First-principles data

underdense amorphous InGaZnO$_4$ of density 5.53 g/cm³, O atom (bonded to 1 In, 1 Ga and 1 Zn; 3.16 Å from the defect) at interstitial H (charge -1; as H on metal; nearest metals Zn at 1.7 Å, In at 1.9 Å, Ga at 3.1 Å, Ga at 3.4 Å and Zn at 3.4 Å) by HSE06 on r2SCAN geometries (remark: such values missed their lab check; a learned potential made the glass; usually not the lowest form at this charge) => ¹⁷O quadrupolar coupling constant C_Q 5.34 MHz